DFT results

## La8SnSb3Te4 [R-3m], neutral vacancy on the Te sublattice (VTe) (site 1 of 2), supercell size: 32 atoms, reference: pure elements
hybrid DFT (HSE06) results
remark: doubtful: it includes the strain energy of another functional's geometry
defect formation energy: 4.43 eV

## K2PdSe2 [Immm], neutral Se-on-Pd antisite defect (SePd), calculated in a cell of 35 atoms
DFT-PBEsol results
remark: doubtful: it relaxed to a cell whose proportions differ from the given one's by over 8%
theoretical widest gap near the Fermi level: 0.849 eV
theoretical gap between filled and empty levels: 0.849 eV

## Ti2TaB6 [P6/mmm], Ga substituting for B, 1 in 18
DFT (r2SCAN) results
density of states within about 0.4 eV of the Fermi level: 0.226 states/eV per atom

## IrB [P63/mmc]
DFT (LDA) results
density of states within about 0.4 eV of the Fermi level: 0.151 states/eV per atom

## SrHSBr [P63mc], (11-20) surface, 4.7 Å film
hybrid DFT (HSE06) results
theoretical band gap: 4.82 eV

## Ga2Al5N7 [C2/m]
DFT-PBEsol results
remark: without LO-TO splitting
top optical phonon: 726 cm⁻¹

## MgBeSe2 [Cm]
DFT (LDA) results
theoretical smallest direct gap: 2.704 eV

## Ca6Pt5Au [Immm]
HISS results
theoretical band gap: 0.00 eV